First-principles data

Within HSE06, IrGaPtSiS₂ (P2₁) is found to have a calculated minimum direct band gap of 1.71 eV, a density of 9.22 g/cc and a formation energy with respect to competing phases of 76 meV/atom.

Within r2SCAN, SnIn₃Ni₂O₈ (C2/m) is found to have a bulk elastic modulus of 159 GPa.

Within Boltzmann equation in r²SCAN, with B's mass set to 27, AlCrB₂O₆ (R3̄) (temperature: 300, grain: 20, mass of: B, mass: 27.0) (remark: without scattering by spins) is found to have a r2SCAN lattice thermal conductivity κ_lat in the b direction at 300 K from the Boltzmann transport equation with one element's mass altered of 41.93 W/mK, a phonon thermal conductivity in the c direction at 300 K from the BTE with r2SCAN force constants and one element assigned a different mass of 34.19 W/mK and a mean LTC at 300 K and 20 nm grain size from BTE calculations with the r2SCAN meta-GGA after changing one element's atomic mass of 12.21 W/mK.

Within r2SCAN, Zr₂CN(110) surface (P4/mmm) is found to have a work function Φ of 2.9 eV.

Within r²SCAN+rVV10, SbAsTe3 (C2/m) is found to have a shear modulus G of 19 GPa and a Young's modulus of elasticity of 46 GPa.

HoLiS₂ (P4̄2₁m) was studied in r²SCAN+rVV10, where its density equals 4.73 g/cc and its formation energy with respect to competing phases equals 50 meV/atom.

CuW2N3 (P-6m2) was studied in r2SCAN, where its density equals 12.16 g/cc, its cohesion energy equals 6.11 eV/atom and its electronic density of states at the Fermi level N(E_F) equals 0.223 per eV per atom.

SnGa₂InO₆(301) surface (Pnnm) was studied in r2SCAN (remark: perhaps lowered by a distortion), where its surface energy σ equals 0.4 J m-2.

HfV2O7 (Pa-3) was studied in r²SCAN+U, where its magnetization M equals 0.0 μB/atom.

Within HSE06, Zn3Al2As4 (I-42m) is found to have a volume per atom of 22 Å3/atom.

Within r2SCAN, PtOsZr₂Sb₂(102) surface (I4̄2d) is found to have a surface energy σ of 1.7 J m-2.

Within r²SCAN+rVV10, Nb2MoPb5Te2 (P4/mmm) is found to have a density of 9.95 g/cc, a formation energy with respect to competing phases of 104 meV/atom, a cohesion energy of 4.13 eV/atom and an electronic density of states at the Fermi level N(E_F) of 0.58 per eV per atom.

Zn4In2As3I5 (Amm2) was studied in r²SCAN+rVV10, where its bulk elastic modulus equals 28 GPa.

NbPaO₅ (Pbcm) was studied in r2SCAN, where its bulk elastic modulus equals 169 GPa.

Within PBEsol, DyNbB4 (P6/mmm) (remark: 4f moments left out) is found to have a magnetization M of 0.0 μB/atom.

Within SCAN, BaRh2Ir2Si4 (C2/m) is found to have a magnetization M of 0.0 μB/atom.

BeZrC (P6₃/mmc) was studied in PBEsol, where its electrical resistivity of a square nanowire 8 nm wide at 300 K equals 28.2 micro-ohm cm.

HgSi₂O₅ (P4/ncc) was studied in r2SCAN, where its density equals 4.05 g/cc, its formation energy with respect to competing phases equals 74 meV/atom and its cohesion energy equals 5.29 eV/atom.

YTaRu4SnGe (P4/mmm) (temperature: 300) was studied in Boltzmann equation in r²SCAN, where its mean relative spectral width of the phonon modes at 300 K from Boltzmann transport theory at the r²SCAN level equals 0.44 % and its proportion of κ_L due to wave-like phonon tunnelling at 300 K (Boltzmann equation, r2SCAN) equals 1.35 %.

Within optB86b-vdW, Ge₃Te₄ (R3̄m) is found to have a magnetization M of 0.0 μB/atom.

Within r2SCAN, ScCuBaS₃ (Cmcm) is found to have a volume per atom of 21 Å3/atom.

Within HSE06, Ti₂In₂O₇ (Fd3̄m) is found to have a volume per atom of 11 Å3/atom.

BeSr₄Si₃B₂O₁₄ (P1) was studied in r2SCAN (remark: without LO-TO splitting), where its highest phonon wavenumber at q = 0 (without LO–TO splitting) equals 1132 cm⁻¹.

Within phonons alone in r²SCAN, at 300 K, Sc₃CS₂ (C2/m) (spin-orbit: if heavy) is found to have a resistivity due to electron-phonon scattering at 300 K of 21.14 micro-ohm cm and an electron mean free path λ at 300 K (r2SCAN, with any SOC correction) of 8.7 nm.